At the r2SCAN+U, of the electrons alone, at long wavelengths level, LiAgCo2O4 (space group P6_3/mmc) shows an index of refraction (n) of 2.626 and a birefringence of 0.467. According to r2SCAN, of the electrons alone, at long wavelengths, PbNb(BF4)F6 (space group P1) has an index of refraction (n) of 1.546 and a birefringence of 0.034. At the r2SCAN, of the electrons alone level, LaLuO3 (space group R3c) shows an index of refraction (n) of 2.066 and a birefringence of 0.065. At the r2SCAN, of the electrons alone level, LiLa(CN2)2 (space group I4/mcm) shows an index of refraction (n) of 2.035 and a birefringence of 0.578.